When a substitutional H impurity at the F site in rhombohedral yttrium oxyfluoride (space group R-3m, no. 166) is calculated with DD-RSH-CAM, the shortest H–Y separation, defect charge -2 is 2.31 Å and the magnitude of the H displacement from its lattice site for defect charge -2 is 0.04 Å.